{"formula": "CuNi2Ag3Al2", "sg": "Pmm2", "xc": "MACE-MPA-0 (machine-learned potential)", "enthalpy of mixing ΔH_mix from the Pmm2 end members Cu3Ag3Al2 and Ni3Ag3Al2 [meV per atom]": -3.12}